First-principles data

* HfMoN2 [P-6m2], neutral Hf vacancy, 32-atom cell: r²SCAN mean radial displacement of the defect's first coordination shell (positive outward) -0.008 angstrom, largest atomic shift in the host crystal 0.155 angstrom
* ScAlN2 [I41/amd], (001) surface, 8.4 Å film: GGA-PBEsol valence band maximum below the vacuum level 3.84 eV
* tetragonal ordered Ta$_{0.5}$Nb$_{0.5}$Te$_{4}$ (1 0 0) surface [No. 89], 13.0 Å slab: RPBE electron work function 4.69 eV
* α-Sn, Si substitutional, substituted fraction x = 1/32: GGA-PBEsol substitution energy 0.43 eV